DFT results

We ran PBE on a (0001)-oriented hcp Zn surface (P6₃/mmc) (film thickness 7.4 Å) and found that its surface energy is 0.28 J/m2. In experiments on the (0001) surface of Zn (P63/mmc), the surface energy is 0.575 J/m² (hcp, single crystal, (0001) face, cleavage).
When the (010) surface of orthorhombic ZnSiN2 (Pna21) (12.5 Å film) is calculated with MACE-MPA-0 (machine-learned potential), the surface energy is 2.05 J/m2.
We ran revPBE on a (100)-oriented surface of Au₃In intermetallic (I4/mmm) (film thickness 8.3 Å) (remark: doubtful: it includes the strain energy of another functional's geometry) and found that its surface energy is 0.54 J/m2.
When a (010)-oriented surface of cobalt nickel silicide (Co₃NiSi₂) (P2₁/m) (film thickness 7.3 Å) is calculated with LDA, the surface energy is 2.85 J/m2.
We ran PET-OMAD-S (machine-learned potential) on a (112̄0)-oriented ordered PbS₀.₅Se₀.₅ surface (R3̄m) (film thickness 6.5 Å) and found that its surface energy is 0.63 J/m2.
We ran PET-OMAD-S (machine-learned potential) on the (100) surface of Sn3Si2CGe4 (Imm2) (4.0 Å film) and found that its surface energy is 0.65 J/m2.
We ran PET-OMat-S (machine-learned potential) on a (001)-oriented surface of titanium nitride (TiN) (film thickness 10.6 Å) and found that its surface energy is 1.13 J/m2.
We ran SevenNet-0 (machine-learned potential) on a (010)-oriented surface of TaW intermetallic (Cmmm) (film thickness 6.9 Å) and found that its surface energy is 3.06 J/m2.
We ran PBE on a (112̄0)-oriented surface of zirconium molybdenum phosphide (ZrMoP₂) (P6̄m2) (film thickness 6.6 Å) (remark: doubtful: it includes the strain energy of another functional's geometry) and found that its surface energy is 2.08 J/m2.
We ran MACE-MPA-0 (machine-learned potential) on the (111) surface of L12 NbCo3 (Pm-3m) (8.3 Å film) and found that its surface energy is 2.23 J/m2.
We ran vdW-DF on the (100) surface of D022 VAl3 (I4/mmm) (3.8 Å film) (remark: doubtful: it includes the strain energy of another functional's geometry) and found that its surface energy is 1.80 J/m2.
We ran optB88-vdW on the (11-20) surface of L11 NiCu (R-3m) (3.7 Å film) and found that its surface energy is 2.56 J/m2.
We ran PET-OMAD-S (machine-learned potential) on a (010)-oriented Ga₃AlP₂As₂ surface (Cm) (film thickness 5.9 Å) and found that its surface energy is 0.80 J/m2.
When a (110)-oriented ordered Mg₀.₇₅Zn₀.₂₅O surface (P4/mmm) (film thickness 6.3 Å) is calculated with r2SCAN (remark: doubtful: it includes the strain energy of another functional's geometry), the surface energy is 1.03 J/m2.
We ran r2SCAN on a (0001)-oriented ilmenite-type NiTiO₃ surface (film thickness 9.2 Å) and found that its surface energy is 1.20 J/m2.
When a (001)-oriented MgGeO₂ surface (Pnma) (film thickness 15.1 Å) is calculated with LDA (remark: doubtful: it includes the strain energy of another functional's geometry), the surface energy is 0.65 J/m2.
We ran PET-OMat-S (machine-learned potential) on the (111) surface of Fe (Fm-3m) (9.8 Å film) and found that its surface energy is 2.49 J/m2. In experiments on Fe (Im-3m), the mean surface energy is 2 J/m² (rounded value).
We ran PBEsol on the (100) surface of VW3Ge2Si6 (C2/m) (11.8 Å film) and found that its surface energy is 2.38 J/m2.
When the (110) surface of CsCl-type CsH (Pm-3m) (13.6 Å film) is calculated with r2SCAN (remark: doubtful: it includes the strain energy of another functional's geometry), the surface energy is 0.20 J/m2.
We ran PBE on the (110) surface of B2 CoAl (Pm-3m) (8.0 Å film) (remark: doubtful: it includes the strain energy of another functional's geometry) and found that its surface energy is 2.15 J/m2.
When the (10-10) surface of HfZrC2 (R-3m) (3.8 Å film) is calculated with PBE (remark: doubtful: it includes the strain energy of another functional's geometry), the surface energy is 2.83 J/m2.
We ran PET-MAD-S 1.6 (machine-learned potential) on a (112̄0)-oriented ordered Cd₀.₂Zn₀.₈S surface (R3m) (film thickness 7.7 Å) and found that its surface energy is 0.47 J/m2.
We ran MACE-MPA-0 (machine-learned potential) on a (010)-oriented ordered ZnS₀.₅Se₀.₅ surface (Cm) (film thickness 9.7 Å) and found that its surface energy is 0.31 J/m2.
We ran RPBE on the (11-20) surface of TaNbCN (R3m) (9.4 Å film) (remark: doubtful: it includes the strain energy of another functional's geometry) and found that its surface energy is 2.39 J/m2.
When a (110)-oriented ordered Ge₀.₅Si₀.₅O₂ surface (C222₁) (film thickness 10.2 Å) is calculated with SevenNet-l3i5 (machine-learned potential), the surface energy is 1.02 J/m2.
When a (110)-oriented Nb₂Cr₂CN surface (P4mm) (film thickness 8.6 Å) is calculated with SevenNet-0 (machine-learned potential), the surface energy is 1.96 J/m2.
When a (100)-oriented ordered GaP₀.₈As₀.₂ surface (Imm2) (film thickness 5.9 Å) is calculated with PBE, the surface energy is 0.75 J/m2.
When the (11-20) surface of InAlPSb (P3m1) (8.5 Å film) is calculated with PBE+D3(BJ) (remark: doubtful: it includes the strain energy of another functional's geometry), the surface energy is 0.42 J/m2.
When a (010)-oriented surface of titanium ruthenium oxide (TiRuO₄) (Cmmm) (film thickness 6.7 Å) is calculated with PBE, the surface energy is 0.47 J/m2.
When a (101̄0)-oriented surface of molybdenum nitride (MoN) (P6₃/mmc) (film thickness 7.4 Å) is calculated with r2SCAN+rVV10 (remark: doubtful: it includes the strain energy of another functional's geometry), the surface energy is 2.63 J/m2.
When a (112̄0)-oriented surface of zinc indium aluminum oxide (ZnInAlO₄) (R3m) (film thickness 6.6 Å) is calculated with WC (remark: doubtful: it includes the strain energy of another functional's geometry), the surface energy is 1.33 J/m2.
We ran PBE on a (100)-oriented HfSiO surface (P4/nmm) (film thickness 8.2 Å) and found that its surface energy is 1.08 J/m2.